First-principles data

* TMS-functionalized α-cristobalite SiO2(101) with 2.4 O-TMS and 2.4 OH per nm², surface O atom (bonded to H and Si, and to In of the adsorbate; 3.4 Å below the adsorbate-free surface's top heavy atom) beside intact adsorbed InCl3, at a coverage of 0.61/nm²: HSE06 ΔSCF on r2SCAN+rVV10 geometries (remark: its lab check passed, but had no case like this; one of several forms of this termination) O 1s core ionization energy (relative to the vacuum level of the surface with no adsorbate, calibrated using one experimental peak) 539.01 eV, oxygen 1s core-electron binding energy shift (ΔCEBE) from the same level in the substrate 1.78 eV
* monoclinic ZrO2(-111) hydroxylated to 4.5 bridged OH groups/nm², surface O atom (bonded to Zr, and to Ta of the adsorbate; accepting an H bond from O; 0.3 Å above the adsorbate-free surface's top heavy atom) beside the adsorbed product of the step O-H* + Ta(NtBu)(NEt2)3 → O-Ta(NtBu)(NEt2)2* + HNEt2, at a coverage of 0.75/nm²: PBEsol ΔSCF on r2SCAN+rVV10 geometries (remark: its lab check passed, but had no case like this; the product may have lower forms) O 1s core ionization energy (relative to the vacuum level of the surface with no adsorbate, calibrated using one experimental peak) 534.61 eV, oxygen 1s core-electron binding energy shift (ΔCEBE) from the same level in the substrate -0.22 eV
* hexagonal La2O3(0001) hydroxylated to 10.0 OH groups/nm², surface O atom (bonded to H and La, and to Al of the adsorbate; 0.2 Å above the adsorbate-free surface's top heavy atom) beside the adsorbed product of the step O-H* + O-AlMe2* → (O)2AlMe* + CH4 (earlier: AlMe3 monomer binds at O-H and loses Me as CH4), at a coverage of 0.83/nm²: HSE06 ΔSCF on r2SCAN+rVV10 geometries (remark: its lab check passed, but had no case like this; one of several forms of this termination; the surface is metastable, as it has a lower form; the product may have lower forms; a little less sure, as it converged slowly) O 1s core ionization energy (relative to the vacuum level of the surface with no adsorbate, calibrated using one experimental peak) 535.33 eV
* hydroxylated wurtzite ZnO(0001), with 5.6 bridging OH per nm², surface O atom (bonded to H and Zn, and to Si of the adsorbate; donating an H bond to O; 0.6 Å above the adsorbate-free surface's top heavy atom) beside intact adsorbed SiF4, coverage 0.92 per nm²: r2SCAN ΔSCF on r2SCAN+rVV10 geometries (remark: its lab check passed, but had no case like this; the slab has an unscreened polarization field; the slab's own field lowers the top's lines by roughly 0.2 eV against the substrate's; a bond of the surface opens) O 1s core ionization energy (relative to the vacuum level of the surface with no adsorbate, calibrated using one experimental peak) 535.53 eV, oxygen 1s core-electron binding energy shift (ΔCEBE) from the same level in the substrate 2.25 eV, O 1s CLS in the initial-state approximation, relative to the substrate peak 0.67 eV
* clean m-HfO2(-111), surface O atom (bonded to 2 Hf, and to Si of the adsorbate; 0.2 Å above the adsorbate-free surface's top heavy atom) beside the adsorbed product of the step SiCl4 → SiCl3* + Cl*, at a coverage of 0.76/nm²: r2SCAN ΔSCF on r2SCAN+rVV10 geometries (remark: its lab check passed, but had no case like this; the product may have lower forms) O 1s core ionization energy (relative to the vacuum level of the surface with no adsorbate, calibrated using one experimental peak) 536.94 eV, oxygen 1s core-electron binding energy shift (ΔCEBE) from the same level in the substrate 1.46 eV, O 1s CLS in the initial-state approximation, relative to the substrate peak 0.75 eV, O 1s XPS shift due to final-state effects, measured from the substrate's own peak 0.71 eV
* bare α-Al2O3(1-102), O atom (in C2H3O2; bonded to C, and to Al of the surface; accepting an H bond from O; one of 2 alike) of reacted acetic acid (split into C2H3O2 (on Al) and H (on O)), coverage 0.82 per nm²: PBEsol ΔSCF on r2SCAN+rVV10 geometries (remark: other products may be lower) O 1s core ionization energy (relative to the vacuum level of the surface with no adsorbate, calibrated using one experimental peak) 537.80 eV, oxygen 1s core-electron binding energy shift (ΔCEBE) from the same level in the substrate 1.68 eV
* anatase TiO2(001) hydroxylated to 4.7 terminal OH groups/nm², O atom (in CH3O3S; bonded to S, and to Ti of the surface; one of 2 alike) of reacted MeSO3H (split into CH3O3S (on Ti) and H (on O)), at a coverage of 0.78/nm²: HSE06 ΔSCF on r2SCAN+rVV10 geometries (remark: its lab check passed, but had no case like this; the real surface's full reconstruction is left out; other products may be lower) O 1s core ionization energy (relative to the vacuum level of the surface with no adsorbate, calibrated using one experimental peak) 537.76 eV, oxygen 1s core-electron binding energy shift (ΔCEBE) from the same level in the substrate 2.01 eV